1. ThPdSi [No. 186]: r²SCAN volumetric mass density 9.54 g/cm3, energy relative to competing phases -36 meV/atom, cohesive energy 5.89 eV per atom, total density of states (TDOS) at E_F 0.31 per eV per atom
2. Tm2Co3Si [No. 194]: r²SCAN volumetric mass density 9.94 g/cm3, energy relative to competing phases 35 meV/atom, total density of states (TDOS) at E_F 0.63 per eV per atom
3. Mg7SnMo16O32 [No. 121]: r2SCAN+U volumetric mass density 5.63 g/cm3, energy relative to competing phases 17 meV/atom
4. Sc6Ga3O2 [I4/mmm]: r2SCAN+rVV10 volumetric mass density 4.30 g/cm3, energy relative to competing phases 72 meV/atom, cohesive energy 5.21 eV per atom, total density of states (TDOS) at E_F 0.32 per eV per atom
5. La4PtO8 [No. 12]: r2SCAN+U+rVV10 volumetric mass density 7.62 g/cm3, energy relative to competing phases 80 meV/atom
6. Ag4HgSi2S7 [No. 9]: r²SCAN volumetric mass density 4.97 g/cm3, energy relative to competing phases 3 meV/atom, cohesive energy 3.44 eV per atom
7. V64BC15 [No. 119], no spin: r²SCAN volumetric mass density 6.06 g/cm3, cohesive energy 5.48 eV per atom, total density of states (TDOS) at E_F 0.545 per eV per atom
8. ZrTaTe4 [P-3m1]: r2SCAN+rVV10 volumetric mass density 7.47 g/cm3, energy relative to competing phases 43 meV/atom, cohesive energy 4.71 eV per atom, total density of states (TDOS) at E_F 0.57 per eV per atom
9. Sr3AlGe2 [No. 62]: r²SCAN volumetric mass density 3.96 g/cm3, energy relative to competing phases 47 meV/atom, cohesive energy 3.38 eV per atom, total density of states (TDOS) at E_F 0.34 per eV per atom
10. Mg2ZnTe3 [No. 9]: r²SCAN volumetric mass density 4.30 g/cm3, energy relative to competing phases 13 meV/atom, cohesive energy 2.83 eV per atom
11. Ba3CdCr4(PO4)8 [No. 1]: r2SCAN+U volumetric mass density 3.96 g/cm3, energy relative to competing phases 37 meV/atom
12. Zr6Cr7 [C2/m]: r²SCAN volumetric mass density 6.40 g/cm3, energy relative to competing phases 126 meV/atom, cohesive energy 4.38 eV per atom, total density of states (TDOS) at E_F 0.89 per eV per atom